DFT results

We ran DFT (r2SCAN) on Mg12Zn3AlSe16 (R3m) and found that its shear elastic modulus is 19 GPa and its E is 50 GPa.
When Th2K2As3 (R-3m, rhombohedral) is calculated with rev-vdW-DF2, the interlayer sliding barrier is 0.21 meV Å⁻² and the energy barrier for interlayer sliding at the more resistant gap if two exist is 0.21 meV Å⁻².